[DFT (PBE)] yttrium aluminum germanide (YAl2Ge2) (P-3m1): net spin moment = 0.00 μ_B/atom
[DFT (r2SCAN)] CuGaP4Si2 (Pmn21): net spin moment = 0.00 μ_B/atom
[DFT (r2SCAN)] intermetallic LiZn2Ga (Fm-3m): net spin moment = 0.00 μ_B/atom
[DFT (r2SCAN)] alpha-GeTe (R3m): net spin moment = 0.00 μ_B/atom
[hybrid DFT (HSE06)] lithium thioantimonate(III) (R3m): net spin moment = 0.00 μ_B/atom
[DFT (r2SCAN)] lithium silicide (LiSi8) (Pmm2): net spin moment = 0.00 μ_B/atom
[DFT (r2SCAN)] AgAs5BiP8Sb (Pnma): net spin moment = 0.00 μ_B/atom
[DFT (r2SCAN)] SrCaGe (Pnma): net spin moment = 0.00 μ_B/atom
[r2SCAN+U] F6He2MgNi (R-3): net spin moment = 0.00 μ_B/atom
[DFT (PBEsol)] sodium lithium terbium chloride (Na2LiTbCl6) (R3) (remark: 4f moments left out): net spin moment = 0.00 μ_B/atom
[r2SCAN+rVV10] Br2ClLi3 (Cmc21): net spin moment = 0.00 μ_B/atom
[vdW-DF3-opt2] RbKNa (P4/nmm): net spin moment = 0.00 μ_B/atom
[DFT (r2SCAN)] barium strontium nickel phosphide (BaSrNi4P4) (P4/mmm): net spin moment = 0.00 μ_B/atom
[DFT (r2SCAN)] cesium bismuth rhenium oxide (Cs2BiReO6) (Fm-3m): net spin moment = 0.00 μ_B/atom
[DFT (r2SCAN)] gold indium gallium sulfide (Au2InGaS4) (P2/m): net spin moment = 0.00 μ_B/atom
[DFT (r2SCAN)] Li4PaAgSi3 (Pmm2): net spin moment = 0.00 μ_B/atom